formula & case & method & remark & result \\
\hline
gas-phase reaction ZnHI → Zn + HI & - & PBE0-D3(BJ) & - & modulus of the imaginary harmonic frequency of the transition structure 828 cm^-1; R$_{TS}$(Zn-H) for bond breaking 1.598 angstrom; R$_{TS}$(Zn-I) for bond breaking 2.775 angstrom; d$_{TS}$(I-H), forming bond 2.299 angstrom \\
gas-phase reaction Zr(OiPr)4 + NH3 → Zr(NH2)(OiPr)3 + iPrOH & - & PBE0-D3(BJ) & - & modulus of the imaginary harmonic frequency of the transition structure 666 cm^-1; R$_{TS}$(N-H) for bond breaking 1.388 angstrom; R$_{TS}$(Zr-O) for bond breaking 2.277 angstrom; d$_{TS}$(O-H), forming bond 1.123 angstrom; d$_{TS}$(Zr-N), forming bond 2.254 angstrom \\
gas-phase reaction Nb(CH3)3Cl2 → Nb(CH2)(CH3)Cl2 + CH4 & - & PBE0-D3(BJ) & - & ν‡ (magnitude of the imaginary frequency) 1239 cm^-1; r(C···H) of the scissile bond in the transition structure 1.465 angstrom; r(Nb···C) of the scissile bond in the transition structure 2.388 angstrom; d$_{TS}$(C-H), forming bond 1.495 angstrom \\
the gas-phase reaction ZrCp(NMe2)3 + NH3 → Zr(NH2)(NMe2)3 + CpH & - & PBE0-D3(BJ) & - & modulus of the imaginary harmonic frequency of the transition structure 791 cm^-1; R$_{TS}$(N-H) for bond breaking 1.504 angstrom; R$_{TS}$(Zr-C) for bond breaking 3.892 angstrom; d$_{TS}$(C-H), forming bond 1.277 angstrom; d$_{TS}$(Zr-N), forming bond 2.178 angstrom \\
gas-phase reaction Ba(dmap)2 + H2O → Ba(OH)(dmap) + Hdmap & dmap: 1-dimethylamino-2-propoxo & PBE0-D3(BJ) & - & modulus of the imaginary harmonic frequency of the transition structure 326 cm^-1; R$_{TS}$(O-H) for bond breaking 1.255 angstrom; R$_{TS}$(Ba-O) for bond breaking 2.650 angstrom; d$_{TS}$(O-H), forming bond 1.157 angstrom; d$_{TS}$(Ba-O), forming bond 2.603 angstrom \\
gas-phase reaction Hf(OEt)4 + NH3 → Hf(NH2)(OEt)3 + EtOH & - & PBE0-D3(BJ) & - & modulus of the imaginary harmonic frequency of the transition structure 128 cm^-1; R$_{TS}$(N-H) for bond breaking 1.553 angstrom; R$_{TS}$(Hf-O) for bond breaking 2.258 angstrom; d$_{TS}$(O-H), forming bond 1.049 angstrom; d$_{TS}$(Hf-N), forming bond 2.209 angstrom \\
gas-phase reaction AlCl2(OEt) → AlHCl2 + MeCHO & - & PBE0-D3(BJ) & - & modulus of the imaginary harmonic frequency of the transition structure 289 cm^-1; R$_{TS}$(C-H) for bond breaking 2.042 angstrom; R$_{TS}$(Al-O) for bond breaking 1.883 angstrom; d$_{TS}$(Al-H), forming bond 1.637 angstrom \\
gas-phase reaction TiEtCl3 → TiHCl3 + C2H4 & - & PBE0-D3(BJ) & - & modulus of the imaginary harmonic frequency of the transition structure 100 cm^-1; R$_{TS}$(C-H) for bond breaking 1.982 angstrom; R$_{TS}$(Ti-C) for bond breaking 2.562 angstrom; d$_{TS}$(Ti-H), forming bond 1.666 angstrom \\
the gas-phase reaction SbH2(NEt2) → SbH3 + EtN=CHMe & - & PBE0-D3(BJ) & - & modulus of the imaginary harmonic frequency of the transition structure 826 cm^-1; R$_{TS}$(C-H) for bond breaking 2.011 angstrom; R$_{TS}$(Sb-N) for bond breaking 2.173 angstrom; d$_{TS}$(Sb-H), forming bond 2.101 angstrom \\
gas-phase reaction Zr(tBu)(OMe)3 → ZrH(OMe)3 + Me2C=CH2 & - & PBE0-D3(BJ) & - & modulus of the imaginary harmonic frequency of the transition structure 481 cm^-1; R$_{TS}$(C-H) for bond breaking 1.698 angstrom; R$_{TS}$(Zr-C) for bond breaking 2.563 angstrom; d$_{TS}$(Zr-H), forming bond 1.909 angstrom \\
gas-phase reaction AlH2(EtCp) → AlH + EtCpH & EtCpH: 1-ethylcyclopentadiene & PBE0-D3(BJ) & a bond opens before this saddle, over an unknown barrier & ν‡ (magnitude of the imaginary frequency) 497 cm^-1; r(Al···H) of the scissile bond in the transition structure 1.844 angstrom; r(Al···C) of the scissile bond in the transition structure 2.63 angstrom; d$_{TS}$(C-H), forming bond 1.313 angstrom \\
gas-phase reaction La(OEt)3 + H2O → La(OH)(OEt)2 + EtOH & - & PBE0-D3(BJ) & - & modulus of the imaginary harmonic frequency of the transition structure 736 cm^-1; R$_{TS}$(O-H) for bond breaking 1.209 angstrom; R$_{TS}$(La-O) for bond breaking 2.411 angstrom; d$_{TS}$(O-H), forming bond 1.210 angstrom; d$_{TS}$(La-O), forming bond 2.449 angstrom \\